Task: estimate the HSE06 result for PtSrSb (P-6m2).
Answer: density of states within about 0.2 eV of the Fermi level 0.407 states/eV per atom and mean Fermi velocity 7.568 10⁵ m/s

Q: What does PBEsol give for the Fe4MoTa (10-10) surface (P-3m1) (film thickness 12.1 Å) (remark: doubtful)?
A: The density of states within about 0.2 eV of the Fermi level is 1.325 states/eV per atom, the spin polarisation near the Fermi level is -6.10 % and the largest spin moment on one atom is 2.276 μB.